Calculated properties

* amorphous InGaZnO4 (cooled at 3 K/ps), Zn atom (neighbours O at 1.91, 1.94, 2.09, 2.17 and 2.29 Å; nearest metal Ga at 2.95 Å; 4.87 Å from the defect) at an O vacancy holding one H (charge 0; as H on metal; the missing O was bonded to 1 In, 1 Ga and 2 Zn; nearest metals Ga at 1.8 Å, Zn at 2.1 Å, In at 2.4 Å, Zn at 2.5 Å and Ga at 3.5 Å): HSE06 on r²SCAN geometries (remark: a learned potential made the glass; it may ionize in a larger cell; this form is never the stable one in HSE06) s-projected atomic spin population (PAW sphere) 0.004 electrons, l = 1 projected spin population in the atom's PAW augmentation sphere 0.003 electrons, d-projected spin population within the atomic PAW sphere 0.001 electrons